PBEsol predicts that monoclinic GaInN2 (No. 8) (+0.5% uniaxial strain along [001]) has a longest Ga–neighbour distance in the first coordination sphere of 2.001 Å and an average Poisson strain of -0.159 %.
PBE predicts that trigonal S4Se4Sn3Ti (No. 156) (remark: doubtful: it includes the strain energy of another functional's geometry) has a formation energy per atom of -0.5 eV atom⁻¹.
PBE gives a two-dimensional (2D) nanosheet of GeSb2SeTe3 (+2% uniaxial strain along a shortest lattice vector) (remark: doubtful) an E_vac − E_CBM of 5.3 eV.
PBE predicts that rhombohedral Cu2SSe (No. 160) (remark: without LO-TO splitting) has a maximum zone-center phonon frequency (no LO-TO splitting) of 299 cm-1.
LDA gives monoclinic Al2AsGa2N3 (No. 8) an a-axis length of 12.30 Å, a unit cell dimension b of 3.318 Å, a unit cell dimension c of 5.733 Å, a mass density of 4.929 g cm⁻³, an average nearest-neighbor distance of 1.994 Å and a cell angle beta (conventional cell) of 116.6 °.
RPBE gives rhombohedral Bi2O6PbSn (No. 146) (+1% biaxial strain in the (10-10) plane) (remark: doubtful: the k-points may have missed a band edge, or a crossing of bands) an electron effective mass m* of 0.88 mₑ.
PBE predicts that Sc2CaTiO6 (R3) has a calculated band-gap energy of 3.4 eV.
PBE predicts that In5AlN6 (P3m1) (remark: doubtful: it includes the strain energy of another functional's geometry) has a formation energy per atom of -0.1 eV atom⁻¹.
PBE+D3(BJ) predicts that hexagonal MoSe4W (No. 187) (+1.5% biaxial strain in the (0001) plane) has a V/N of 20 Å3/atom.
revPBE+D3(BJ) predicts that trigonal AlGaN2 (No. 156) (+2.4% biaxial strain in the (0001) plane) has a directionally averaged hole effective mass (harmonic mean) of 0.576 mₑ.
PBE+U gives rhombohedral CrFe3O8V2 (No. 166) a total magnetic moment per atom of 1.3 μB/atom.
PBEsol gives MgSiAs2 (Pna21) a minimum optical phonon frequency ω_min at the Γ point (imaginary modes negative) of 56.15 cm-1, an orientationally averaged electronic relative permittivity ε_r,∞ of 10.18 and a static refractive index n(0) averaged over directions of 3.190.